Simulation summary

NbS2, neutral Nb-site vacancy in a sheet, 36-atom cell, Nb-rich by PBE → formation enthalpy 3.87 eV
HfSiC2 (P6_3mc), neutral Si-on-C antisite (next to 3 Hf and 1 Si), 32-atom cell, from the pure elements by LAK (remark: doubtful: it includes the strain energy of another functional's geometry) → formation enthalpy 5.74 eV
ordered Si0.875Ge0.125 (Cm), neutral Ge-on-Si antisite (site 7 of 7), 32-atom cell, Si-rich by MS2 (remark: doubtful: it includes the strain energy of another functional's geometry) → formation enthalpy -0.20 eV
ordered CdS0.5Se0.5 (P3m1), neutral Se-site vacancy, 36-atom cell, from the pure elements by PET-OMAD-S (machine-learned potential) → formation enthalpy 2.43 eV
Al6NbTi (Cmmm), neutral Nb-on-Ti antisite, 48-atom cell, from the pure elements by PBE → formation enthalpy -0.11 eV
Ga2InSb3 (P1), neutral In-site vacancy (site 2 of 2), 24-atom cell, from the pure elements by PBEsol → formation enthalpy 1.79 eV
AlInSc2O6 (R3), neutral Sc-site vacancy (site 2 of 2), 40-atom cell, from the pure elements by SevenNet-0 (machine-learned potential) → formation enthalpy 12.44 eV
chalcopyrite AlCuS2, neutral interstitial O atom, 32-atom cell, from the pure elements by r²SCAN (remark: doubtful: it includes the strain energy of another functional's geometry) → formation enthalpy -0.63 eV
PbTaS2 (P6_3/mmc), neutral Pb-site vacancy, 32-atom cell, from the pure elements by PBEsol (remark: doubtful) → formation enthalpy 0.85 eV
Hg2K (Imma), neutral K-site vacancy, 24-atom cell, K-rich by PBEsol → formation enthalpy 1.29 eV
D024 Pd3Hf, neutral Hf-site vacancy (site 1 of 2), 32-atom cell, Hf-rich by MACE-MPA-0 (machine-learned potential) → formation enthalpy 4.07 eV
Ti2TaBa3O9 (P4/mmm), neutral O-site vacancy (site 4 of 4), 30-atom cell, from the pure elements by PBE → formation enthalpy 5.82 eV